Computed values

## Pd2CuSn (space group P21/m)
PBEsol results
mean distance from the Pd site to its 12 nearest neighbours: 2.807 Å

## Fe3CoPd3 (space group Cm)
PBEsol results
mean distance from the Pd site to its 12 nearest neighbours: 2.642 Å

## PdCo (space group C2/m)
PBE results
mean distance from the Pd site to its 12 nearest neighbours: 2.683 Å

## MnFe4Pd5 (space group P2/m)
PBEsol results
mean distance from the Pd site to its 12 nearest neighbours: 2.667 Å

## RhCoPd2 (space group C2/m)
PBEsol results
mean distance from the Pd site to its 12 nearest neighbours: 2.673 Å

## Fe3CoPd8 (space group P2/m)
LDA results
mean distance from the Pd site to its 12 nearest neighbours: 2.663 Å